Ti₄Pb₃SrO₁₂ in Amm2; DFT-LDA (remark: doubtful: it includes the strain energy of another functional's geometry); formation enthalpy: -2.91 eV atom⁻¹
CuAgO₂ in P2₁/c; WC (remark: doubtful: it includes the strain energy of another functional's geometry); formation enthalpy: -0.34 eV atom⁻¹
Ga₂Ni₂Sr in I4/mmm; HSE06 hybrid DFT (remark: doubtful: it relaxed to a cell whose proportions differ from the given one's by over 8%); formation enthalpy: -0.38 eV atom⁻¹
NbV4Ni in F-43m; HSE06 hybrid DFT (remark: doubtful: it includes the strain energy of another functional's geometry); formation enthalpy: 0.21 eV atom⁻¹